Calculated properties

formation of [Hf(C$_7$H$_5$O$_2$)(OH)$_3$(H$_2$O)$_2$] and H$_2$O from [Hf(OH)$_4$(H$_2$O)$_2$] and C$_7$H$_6$O$_2$ in aqueous solution, ligand, in any protonation state: benzoate; PBE0-D3(BJ)/SMD//B3LYP-D4 with 12 explicit outer waters (remark: not checked against measurements, and ωB97M-V/SMD's mean absolute error on binding constants is 2.5 log units); decimal logarithm of the equilibrium constant K at 25 °C: 5.4
aqueous-phase reaction [Hf(OH)$_2$(H$_2$O)$_6$]²⁺ + C$_6$H$_6$O$_2$ → [Hf(C$_6$H$_4$O$_2$)(H$_2$O)$_6$]²⁺ + 2 H$_2$O, ligand, in any protonation state: catecholate; LC-ωPBE-D3(BJ)/SMD//B3LYP-D4 with no outer waters (remark: not checked against measurements, and ωB97M-V/SMD's mean absolute error on binding constants is 9.3 log units); decimal logarithm of the equilibrium constant K at 25 °C: 5.5
reaction [Sn(C$_2$O$_4$)(OH)$_2$(H$_2$O)$_2$] + C$_2$H$_2$O$_4$ ⇌ [Sn(C$_2$O$_4$)$_2$(H$_2$O)$_2$] + 2 H$_2$O in aqueous solution, ligand, in any protonation state: oxalate; LC-ωPBE-D3(BJ)/SMD//B3LYP-D4 with no outer waters (remark: not checked against measurements, and ωB97M-V/SMD's mean absolute error on binding constants is 9.3 log units); decimal logarithm of the equilibrium constant K at 25 °C: 2.9
[Zr(C$_5$H$_7$O$_2$)(OH)(H$_2$O)$_4$]²⁺(aq) + C$_5$H$_8$O$_2$(aq) ⇌ [Zr(C$_5$H$_7$O$_2$)$_2$(H$_2$O)$_4$]²⁺(aq) + H$_2$O, ligand, in any protonation state: acetylacetonate; PBE0-D3(BJ)/SMD//B3LYP-D4 with 12 explicit outer waters (remark: not checked against measurements, and ωB97M-V/SMD's mean absolute error on binding constants is 2.5 log units); decimal logarithm of the equilibrium constant K at 25 °C: 6.7
formation of [TeO(C$_2$H$_5$NO$_2$)(OH)$_2$] and H$_2$O from [TeO(OH)$_2$(H$_2$O)] and C$_2$H$_5$NO$_2$ in aqueous solution, ligand, in any protonation state: glycinate; DLPNO-CCSD(T)/CBS//B3LYP-D4 plus ωB97M-V/SMD solvation with no outer waters (remark: not checked against measurements, and ωB97M-V/SMD's mean absolute error on binding constants is 9.3 log units); decimal logarithm of the equilibrium constant K at 25 °C: 1.7
reaction [Sb(OH)$_6$]⁻(aq) + C$_2$H$_2$O$_4$(aq) ⇌ [Sb(C$_2$O$_4$)(OH)$_4$]⁻(aq) + 2 H$_2$O, ligand, in any protonation state: oxalate; r²SCAN-D4/SMD//B3LYP-D4 with no outer waters (remark: not checked against measurements, and ωB97M-V/SMD's mean absolute error on binding constants is 9.3 log units); decimal logarithm of the equilibrium constant K at 25 °C: 11.3
reaction [TaO(OH)$_4$(H$_2$O)]⁻(aq) + C$_4$H$_6$O$_5$(aq) ⇌ [Ta(C$_4$H$_3$O$_5$)(OH)$_3$]⁻(aq) + 3 H$_2$O, ligand, in any protonation state: L-malate; ωB97M-V/C-PCM//B3LYP-D4 with no outer waters (remark: not checked against measurements, and ωB97M-V/SMD's mean absolute error on binding constants is 9.3 log units); decimal logarithm of the equilibrium constant K at 25 °C: 19.9
the aqueous equilibrium [WO2(HPO4)(OH)(H2O)2]⁻ + H3PO4 ⇌ [WO2(H2PO4)2(OH)(H2O)]⁻ + H2O, ligand, in any protonation state: phosphate; ωB97M-V/SMD//B3LYP-D4 with 12 explicit outer waters (remark: not checked against measurements, and ωB97M-V/SMD's mean absolute error on binding constants is 2.5 log units); decimal logarithm of the equilibrium constant K at 25 °C: -1.2; ΔG°_rxn(25 °C): 6.7 kJ/mol